First-principles data

| compound | symmetry | system | method | theoretical band gap [eV] | measured |
|---|---|---|---|---|---|
| SnSi3 | P-4m2 | - | GW (G₀W₀@PBE) | 0.6 | - |
| LiI | Fm-3m | +0.75% biaxial strain in the (001) plane | HSE06@PBE | 5.2 | unstrained LiI (NaCl structure, Fm-3m): band gap 6.1 eV |
| Nb | - | - | LAK | 0.0 | band gap 0 eV (a metal, no gap) |
| Mg1 Se2 Zn1 | P6$_3$mc | - | LDA+U | 1.7 | - |